Relaxed structures from a DFT study of the aqueous cleavage of the Sc-N bond of Sc(OH)F(H2O)-NHSc(OH)2(H2O) (a cluster model of ScN) by acid hydrolysis with H3O⁺; 3 further explicit waters, hydrolysis

They can include metastable forms and fragments. Learned potentials proposed many of the starting structures.

The reactants' complex (1 F, 17 H, 1 N, 9 O and 2 Sc atoms, charge +1, singlet), relaxed in B3LYP-D4 in a continuum of water:
30
pbc="F F F"
O -2.611 1.556 -2.543
Sc -1.399 0.566 -1.372
O -2.264 1.421 0.433
O -1.597 -1.346 -0.751
N 0.479 1.299 -0.588
Sc 1.073 0.537 1.398
O -0.285 -0.234 -3.126
O 2.244 -1.005 0.27
F 2.596 1.691 1.662
O -0.439 1.597 2.231
O 1.767 -0.448 3.319
O 0.781 -2.25 -1.612
O -0.321 -1.208 1.527
H -3.168 2.313 -2.319
H -1.599 1.557 1.204
H -0.882 -1.346 0.7
H -2.402 -1.882 -0.792
H 1.238 1.147 -1.258
H 0.253 0.362 -3.67
H 1.758 -1.517 -0.435
H 3.068 -0.701 -0.14
H -0.275 2.511 2.509
H 0.413 2.316 -0.474
H 1.59 -1.389 3.478
H 0.297 -0.983 -2.856
H 2.672 -0.288 3.632
H -2.804 2.222 0.366
H 0.903 -3.191 -1.807
H -0.944 -1.158 2.267
H -0.143 -2.147 -1.255

The products' complex (1 F, 17 H, 1 N, 9 O and 2 Sc atoms, charge +1, singlet), relaxed in B3LYP-D4 in a continuum of water:
30
pbc="F F F"
O 1.519 0.769 1.659
Sc 1.183 2.048 0.145
O 2.505 3.405 -0.386
O -0.626 1.827 -0.726
N 0.204 3.567 1.584
Sc -0.485 -2.279 -0.234
O 2.039 0.601 -1.254
O -1.37 -0.55 -1.191
F -0.205 -4.071 0.423
O -2.57 -2.486 0.638
O -1.29 -3.258 -2.072
O -0.055 -1.218 1.577
O 1.321 -1.835 -0.953
H 2.395 0.544 2.002
H 2.396 4.365 -0.35
H -1.098 0.432 -1.001
H -1.372 2.42 -0.559
H 0.869 3.922 2.277
H 2.06 0.806 -2.201
H -0.169 4.386 1.097
H -2.276 -0.546 -1.532
H -3.084 -1.689 0.847
H -0.575 3.164 2.111
H -1.023 -4.167 -2.281
H 1.767 -0.384 -1.164
H -1.285 -2.774 -2.914
H -2.717 -3.098 1.377
H -0.75 -1.074 2.237
H 2.087 -2.403 -0.79
H 0.604 -0.422 1.636

The reactants' complex (1 F, 17 H, 1 N, 9 O and 2 Sc atoms, charge +1, singlet), relaxed in B3LYP-D4 in a continuum of water:
30
pbc="F F F"
O -1.574 1.625 -2.587
Sc -1.326 0.201 -1.24
O -1.765 1.23 0.444
O -1.325 -1.779 -0.234
N 0.834 0.337 -0.832
Sc 1.707 -0.105 1.125
O -0.914 -1.178 -3.021
O -3.489 -0.447 -1.519
F 3.479 -0.684 0.597
O 0.093 0.978 2.136
O 2.466 -0.183 3.277
O 2.633 1.99 1.139
O 0.756 -1.87 1.248
H -1.554 1.508 -3.547
H 0.276 1.815 2.589
H -1.448 -2.59 -0.748
H -0.502 -1.92 0.36
H 1.29 -0.296 -1.498
H -0.57 -0.774 -3.833
H -3.91 -0.976 -0.823
H -4.138 0.229 -1.769
H -0.718 1.136 1.51
H 1.137 1.273 -1.118
H 1.807 -0.259 3.986
H -0.393 -1.985 -2.887
H 3.164 -0.819 3.497
H -2.664 1.352 0.779
H 2.052 2.759 1.026
H 1.195 -2.723 1.373
H 3.4 2.155 0.568
